Computed values

Crystal & Space group & Case & Functional & Remark & Result \\
\hline
Sc$_{2}$Co$_{3}$Ir$_{3}$B$_{4}$ & No. 65 & - & PET-OMat-S (machine-learned potential) & - & formation energy -0.57 eV atom⁻¹ \\
Mg$_{5}$Zn$_{2}$O$_{7}$ & No. 139 & - & PET-MAD-S 1.6+D3(BJ) (machine-learned potential) & - & softest optical mode frequency at q = 0 (negative if unstable) 99.96 cm⁻¹; lattice thermal conductivity (κ$_{xx}$ + κ$_{yy}$ + κ$_{zz}$)/3 at 300 K 19.21 W m⁻¹ K⁻¹; κ$_{lat}$ ⊥ c at 300 K 22.48 W m⁻¹ K⁻¹; κ$_{l}$,avg (300 K, no isotope scattering) 19.93 W m⁻¹ K⁻¹ \\
Cu$_{2}$CdGeS$_{2}$Te$_{2}$ & No. 42 & - & LAK & - & harmonic average of the effective mass of holes over crystal directions 0.297 m₀ \\
NaPH$_{2}$ & No. 44 & - & PBEsol & without LO-TO splitting & highest phonon wavenumber at q = 0 (without LO–TO splitting) 2249 cm⁻¹ \\
CaPtP & No. 187 & - & PBEsol & - & V/N 19.5 Å3/atom \\
CsRbH$_{2}$Te$_{2}$ & No. 6 & with the lattice vectors of CsRbH$_{2}$Se$_{2}$ & r2SCAN & - & mean electronic dielectric constant ε$_{∞}$ 3.505; polarization-averaged long-wavelength refractive index 1.872 \\
CaClI & C2/m & at 0.5 GPa & HSE06+D3 & - & calculated E$_{g}$ 5.32 eV \\
RuCoNiAl3 & P4mm & +2% biaxial strain in the (110) plane & HSE06 & - & calculated E$_{g}$ 0.00 eV \\
BaGeTeO$_{6}$ & No. 188 & - & PBEsol & - & G$_{Hill}$ 44.76 GPa; Hill Young's modulus E$_{H}$ 117.1 GPa; elastic stiffness constant C$_{11}$ 212.8 GPa; elastic stiffness constant C$_{12}$ 104.6 GPa; elastic stiffness constant C$_{13}$ 51.87 GPa \\
CdLuNO & No. 51 & - & PBEsol & - & V/N 15.0 Å3/atom \\
Ta4WV & P4/mmm & - & HSEsol & - & DOS within ~0.2 eV of E$_{F}$ 0.913 states/eV per atom \\
3R-NbS$_{2}$ & - & under biaxial strain of +1% in the (0001) plane & r2SCAN+D3(BJ) & - & softest optical mode frequency at q = 0 (negative if unstable) 214.4 cm⁻¹ \\
Na$_{2}$LiAg$_{2}$AuC$_{6}$ & No. 5 & - & HISS & - & V/N 20.1 Å3/atom \\
Ga$_{5}$AlN$_{2}$P$_{4}$ & No. 156 & under biaxial strain of +0.8% in the (11$\bar{2}$0) plane & PBEsol & - & E(ε) − E(0) 1.263 meV/atom; avg. in-plane stress (+ = tension) 1.540 GPa \\
Ag$_{4}$Zn$_{2}$Ge & No. 65 & - & PBEsol & - & softest optical mode frequency at q = 0 (negative if unstable) 52.56 cm⁻¹ \\
AlAsSiSe & No. 156 & ε_[11$\bar{2}$0] = +1%, uniaxial & LDA & - & V/N 23.2 Å3/atom \\